Task: estimate the HISS result for interstitial hydrogen in amorphous indium silicon oxide (In:Si = 14:1) (sample mean) (remark: a learned potential made the glass; the activation energy is too high, to judge by measurements on In-Ga-Zn oxides).
Answer: long-range migration barrier from the deepest site (charge +1) 1.40 eV